orthorhombic CaHfO$_3$, (100) plane strained biaxially by +1% by DFT-PBE (remark: doubtful: it includes the strain energy of another functional's geometry) => energy relative to the unstrained cell -7.252 meV/atom
Mg1 S2 Se2 Zn3 (P3m1) by DFT-PBEsol (remark: doubtful: it includes the strain energy of another functional's geometry) => formation energy -0.84 eV/atom
Ag2 Ba1 Mg1 O8 P2 (P$\bar{3}$m1) by DFT-PBEsol => elastic constant C13 65.34 GPa, elastic constant C33 136.1 GPa, elastic constant C44 28.94 GPa, Poisson's ratio (Hill average) 0.343, longitudinal speed of sound in a polycrystal 5.182 km/s, transverse speed of sound in a polycrystal 2.534 km/s
Ba1 Co1 O8 V3 (R$\bar{3}$m) by PBE+U => largest spin moment on one atom 2.680 μB